Calculated properties

Ga3 Rh1 Si2 Y3 (P-62m), (10-10)-oriented surface, 11.8 Å thick film by GGA-PBEsol → γ_surf 1.4 J m⁻²
Ag2 Al1 Ba1 Se4 (I222), (010)-oriented surface, 10.7 Å thick film by r2SCAN+SOC (remark: doubtful: it includes the strain energy of another functional's geometry) → γ_surf 0.4 J m⁻²
Sn1 Te5 (P2/m), (100)-oriented surface, 21.9 Å thick film by HSE06 (remark: doubtful: it includes the strain energy of another functional's geometry) → γ_surf 0.3 J m⁻²
Cu4Al (P-3m1), (10-11) surface, 9.0 Å film by HSE06 (remark: doubtful: it includes the strain energy of another functional's geometry) → γ_surf 1.3 J m⁻²